1. substitutional S on Si site 2 (5 Ti and 3 Si neighbors) in the film of the amorphous Ti0.50Si0.50/Si contact (sample 1): HSE06+SOC segregation energy from the bulk -1.88 eV, shift of the electron barrier 0.053 eV
2. Ga-doped a-Ti0.33(Si,Ge)0.67/Si0.5Ge0.5 contact (sample 4, dopant on Ge site 4 in plane 3, next to 1 Ti, 1 Ge and 3 Si): r2SCAN volume added by the dopant -0.0490 Å³, energy left once the dopant is taken out 0.00049 eV, volume change left once the dopant is taken out, in size 0.13 Å³
3. oxygen adlayer formed by exposing W(110) to 9.5 langmuirs of O2 at 300 K: kinetic Monte Carlo on r2SCAN (VASP) oxygen coverage 0.24 ML
4. a-Ti0.62(Si,Ge)0.38/Si0.5Ge0.5 (contact sample 1, dopant: B on Ge, plane 2, site 2, NN: 2 Ge, 2 Si): HSE06+SOC segregation energy from the bulk -0.35 eV, shift of the electron barrier 0.240 eV
5. S hopping along Si³⁺-O-Si⁴⁺ at a Si(111)/SiO2 interface, model E (across 45: Si-O-Si 151°): HSE06 (VASP, on relaxed structures, arrangements: 3) energy change in the hop 0.580 eV
6. Si hop via Si1+–O–Si3+ at the (110) Si/SiO2 interface (model C, strain ε = +3.2%, across 29, θ_Si–O–Si = 144°): HSE06 (CP2K, on relaxed structures, arrangements: 3, auxiliary basis: admm-tz2p) energy change in the hop 0.830 eV
7. Al substituting for Si in atomic plane 2 of the interface between amorphous Ti0.50(Si,Ge)0.50 and Si0.5Ge0.5 (site 2, coordinated by 2 Ge and 2 Si, sample 3): r2SCAN (our DFT code, on VASP's structure) segregation energy from the bulk -0.53 eV, shift of the electron barrier 0.210 eV
8. (10-13) GB in Ru with C substituting for Ru at the site of large Voronoi volume: r2SCAN (VASP, on a learned potential's structure, coarse mesh) segregation energy per defect 1.18 eV, boundary energy 1.74 J/m²
9. Se hopping along Si⁴⁺-O-Si⁴⁺ in amorphous SiO2, model B (across 1: Si-O-Si 114°) with charge -1: HSE06 formation energy relative to the atom in crystalline Si and a host with the same charge -0.83 eV, energy change in the hop -1.20 eV, migration barrier 0.25 eV
10. Σ13(134) grain boundary in Mo with O at interstitial site 3, C at the roomy substitutional site and a vacancy at the tight site: r2SCAN (VASP, on a learned potential's structure, cutoff ev: 450, mesh ang: 32, semicore: True) segregation energy per defect -1.17 eV, boundary energy 1.70 J/m²
11. Cu Σ5(310) GB + O_i (site 1) + S_Cu (loose site): r2SCAN (our DFT code, on a learned potential's structure, mesh ang: 32) segregation energy per defect -1.25 eV, boundary energy -1.03 J/m²
12. O/Ru(0001) (ε = +1%): the mean of r2SCAN and BEEF-vdW O adsorption energy at 1/4 ML -2.93 eV, O adsorption energy from 1/4 to 1/2 ML -2.29 eV, O adsorption energy from 1/2 to 1 ML -1.75 eV, change in work function at 1/4 ML 0.25 eV, upright O vibration at 1/4 ML 466 cm⁻¹, energy of swapping the top two layers under oxygen 0.00 eV/atom